DFT results

Ag at the (10-12)[1-210] symmetric tilt grain boundary in hcp Ru, substituting on the most open Ru site, one solute atom per 0.69 nm² by DFT-r2SCAN (remark: this method missed its lab check) => E_seg vs. substitutional solute in bulk Ru (E_seg < 0: segregation favored) -0.64 eV